formula  space group  system  theory  remark  result
O vacancy close to the Si(001)/HfSiO4 interface  -  depth 1.2 Å in the amorphous HfSiO4 from interface 2, the bottom (001) face of Si against HfSiO4, site with 1 Hf + 1 Si neighbours  TASK  one site in one model; one charge is only metastable; the same calculation in HSE06 missed its lab check  Fermi energy relative to the Si VBM at which charge states +1 and 0 are equally stable -0.74 eV
diamond cubic Si  Fd-3m  Pd on Si's site, neutral  r2SCAN + T-matrix  not checked against measurements; rough, as its electronic state depends on the k-points; rough, as an atom is too loosely held to be harmonic  lowest phonon resonance frequency (sharp or broad resonance) in the scattering phase shifts 1.1 THz
polar orthorhombic HfO2  Pca21  (Si_{Hf}–v_{Hf}) defect complex, charge -4, C1 symmetry, local vibrational mode: the 2nd highest of 3, mainly a stretch of O-Si  r²SCAN  its lab check passed, but had no case like this  harm. freq. 869 cm⁻¹; harmonic LVM frequency ω with ³⁰Si instead of ²⁸Si as the defect Si atom 860 cm⁻¹; harmonic frequency ω with an O atom 1.65 Å away from the defect's Si labeled as ¹⁸O instead of ¹⁶O 849 cm⁻¹
O_i near the a-SiO2/a-InGaZnO4 interface  -  1.8 Å into the amorphous InGaZnO4 from interface 1, bonded to 1 In + 1 Si + 1 Zn at charge +2, bonded to 1 In + 1 Si + 1 Zn at charge -2  HSE  one site in one model; the defect moves or rebonds away from this site  net magnetic moment (spin only) in charge state +1 1 μ_B; d(O–Si), shortest bond of the O atom, q = +1 1.648 Å; net atomic charge on the O atom from IAO population analysis, charge state +1 -0.98 e; max. Hirshfeld spin per atom (O, q = +1) 0.48 μ_B
amorphous In-Ga-Zn oxide (In:Ga:Zn = 5:1:3)  -  O atom (bonded to 3 In and 1 Zn at 2.04 to 2.50 Å), defect-free, quenched sample 5  LAK on r2SCAN geometries  such values missed their lab check; a learned potential made the glass  ¹⁷O quadrupolar coupling constant C_Q 3.34 MHz
GaAs  F-43m  ordered alloy formed by replacing 1 out of every 8 As atoms with Te, F-43m Ga8As7Te cell, zero net charge, [111] tensile loading, transverse and shear stresses relaxed  r²SCAN  -  lateral strain normal to both the tensile axis and [1-10] at 15% elongation -2.2 %; lateral strain normal to both the tensile axis and [1-10] at 16.2% elongation -2.3 %; lateral strain normal to both the tensile axis and [1-10] at 17.5% elongation -2.2 %
monoclinic ZrO2  -  As_{O}, O site type: 3 × Zr at mean 2.09 Å, spin polarization 1 μB at q = +2 and 0 μB at q = +1  HISS  it has rearranged away from the named sites; one charge is never the lowest (negative U); such barriers missed their lab check, and real ones can be far lower  classical electron trapping barrier from configuration-coordinate potential energy curves, defect charge +2 before capture 2.09 eV; Marcus-theory energy barrier to electron capture, initial charge +2 0.75 eV
aqueous conversion of [In(C4H4O6)(OH)(H2O)4] (octahedral, singlet, ligand bound by 1 carboxyl O, protonated at alcohol O ×2) to [In(C4H4O6)(OH)(H2O)2] (octahedral, singlet, ligand bound by 1 alcohol OH and 2 carboxyl O, protonated at alcohol O and coordinated alcohol O)  -  balanced by liquid water; ligand, in any protonation state: L-tartrate  ωB97M-V/SMD//B3LYP-D4 with 12 explicit outer waters and a learned potential's vibrations  not checked against measurements; unsure by about 10 kJ/mol  ΔG°(25 °C) 5.0 kJ/mol